Simulation summary

At the SevenNet-l3i5 (machine-learned potential) level, RhCo (P-6m2) shows an elastic constant C44 of 67.83 GPa.

At the MACE-MPA-0 (machine-learned potential) level, MnFePtNi (P4mm) shows an elastic constant C44 of 115.5 GPa, a Poisson's ratio (Hill average) of 0.303, a longitudinal speed of sound in a polycrystal of 5.018 km/s, a transverse speed of sound in a polycrystal of 2.667 km/s and an elastic Debye temperature of 374.2 K.

According to SevenNet-0+D3(BJ) (machine-learned potential), CdInAlO4 (R3m) has an elastic constant C44 of 18.79 GPa, a Poisson's ratio (Hill average) of 0.404, a longitudinal speed of sound in a polycrystal of 5.697 km/s, a transverse speed of sound in a polycrystal of 2.287 km/s and an elastic Debye temperature of 332.4 K.

At the SevenNet-0 (machine-learned potential) level, CuAlTe2 (P3m1) shows an elastic constant C44 of 13.85 GPa and a Poisson's ratio (Hill average) of 0.354.